Simulation summary

crystal; space group; system; theory; remark; maximum zone-center phonon frequency (no LO-TO splitting) [cm-1]
Ta3W13; Amm2; -; PET-OMAD-S (machine-learned potential); without LO-TO splitting; 213
PbHg4Se2Te3; C2/m; -; SevenNet-0 (machine-learned potential); without LO-TO splitting; 127
Hf2FeIr2CoGa2; No. 115; -; hybrid DFT (HSE06); without LO-TO splitting; 233
V4TiC5; No. 166; -; PET-OMat-S (machine-learned potential); without LO-TO splitting; 717
Hf3Ti5C4S2O2; No. 6; -; MACE-MPA-0 (machine-learned potential); without LO-TO splitting; 608
KBa2O6Br; R-3; -; MACE-MPA-0 (machine-learned potential); "doubtful; without LO-TO splitting"; 630
NbMoB2; No. 38; -; MACE-MPA-0 (machine-learned potential); without LO-TO splitting; 623
Hf2TeSH2Br2; No. 6; -; SevenNet-l3i5+D3(BJ) (machine-learned potential); without LO-TO splitting; 1496
WMg6; Fm-3m; -; DFT (PBEsol); without LO-TO splitting; 369
Ag6Cu2Zn; Fmmm; -; DFT (PBEsol); without LO-TO splitting; 190
Pb4ZnSe2Te3; No. 107; -; GFN1-xTB (tight binding); without LO-TO splitting; 167
TiFeRhGe; F-43m; -; MACE-MPA-0 (machine-learned potential); without LO-TO splitting; 226
RuTi3Al4; No. 123; -; MACE-MPA-0 (machine-learned potential); without LO-TO splitting; 309
MnC18N5H16O4; No. 2; +4.5% uniaxial strain along [001]; r2SCAN+rVV10; without LO-TO splitting; 3189
Pb3HfTiMnO9; No. 156; -; MACE-MPA-0 (machine-learned potential); without LO-TO splitting; 766
MgInSnBi; No. 99; -; SevenNet-l3i5 (machine-learned potential); without LO-TO splitting; 170